{"formula": "AlB2-type holmium diboride", "xc": "DFT-r2SCAN", "ħΩ_p [eV]": 5.4, "⟨v_F²⟩^(1/2) [×10⁶ m/s]": 0.69, "total DOS at the Fermi level (both spins) [per eV per atom]": 0.28, "λ": 0.43, "λ_tr": 0.48, "energy below which phonons contribute 50% of the transport coupling constant λ_tr [meV]": 46}
{"formula": "orthorhombic AgCu3", "sg": "Pmma", "xc": "DFT-r2SCAN", "Drude plasma frequency in the a direction [eV]": 8.7, "b-axis plasma energy [eV]": 8.9, "ω_p (E ∥ c) [eV]": 8.4}
{"formula": "tetragonal Ni9Ge2S2", "sg": "I-4m2", "xc": "DFT-r2SCAN", "ħΩ_p [eV]": 2.7, "⟨v_F²⟩^(1/2) [×10⁶ m/s]": 0.25, "logarithmic moment ω_ln of the Eliashberg function [meV]": 18, "α²F(ω)/ω-weighted RMS phonon energy [meV]": 22, "electron-phonon coupling constant λ times mean square phonon energy [meV²]": 170, "λ-weighted median phonon energy [meV]": 17}
{"formula": "monoclinic Y5S7", "sg": "C2/m", "xc": "DFT-r2SCAN", "ħΩ_p [eV]": 2.1, "⟨v_F²⟩^(1/2) [×10⁶ m/s]": 0.59, "total DOS at the Fermi level (both spins) [per eV per atom]": 0.12, "λ": 0.25, "λ_tr": 0.32, "energy below which phonons contribute 50% of the transport coupling constant λ_tr [meV]": 19}
{"formula": "B2 YAu", "sg": "Pm-3m", "xc": "DFT-r2SCAN", "ħΩ_p [eV]": 5.5, "⟨v_F²⟩^(1/2) [×10⁶ m/s]": 0.73, "logarithmic moment ω_ln of the Eliashberg function [meV]": 5.7, "α²F(ω)/ω-weighted RMS phonon energy [meV]": 8.7, "electron-phonon coupling constant λ times mean square phonon energy [meV²]": 45, "λ-weighted median phonon energy [meV]": 5.0}
{"formula": "monoclinic Sc5GeS5", "sg": "C2/m", "xc": "DFT-r2SCAN", "ħΩ_p [eV]": 3.0, "⟨v_F²⟩^(1/2) [×10⁶ m/s]": 0.56, "total DOS at the Fermi level (both spins) [per eV per atom]": 0.21, "λ": 0.18, "λ_tr": 0.21, "energy below which phonons contribute 50% of the transport coupling constant λ_tr [meV]": 30}
{"formula": "Y4Co3Ga16", "sg": "P4/mmm", "xc": "DFT-r2SCAN", "ħΩ_p [eV]": 2.7, "⟨v_F²⟩^(1/2) [×10⁶ m/s]": 0.57, "total DOS at the Fermi level (both spins) [per eV per atom]": 0.15, "λ": 0.16, "λ_tr": 0.17, "energy below which phonons contribute 50% of the transport coupling constant λ_tr [meV]": 17}
{"formula": "La2NiSb4", "sg": "P-4m2", "xc": "PBEsol+SOC", "ħΩ_p [eV]": 3.3, "⟨v_F²⟩^(1/2) [×10⁶ m/s]": 0.46, "total DOS at the Fermi level (both spins) [per eV per atom]": 0.54, "λ": 0.39, "λ_tr": 0.41, "energy below which phonons contribute 50% of the transport coupling constant λ_tr [meV]": 12}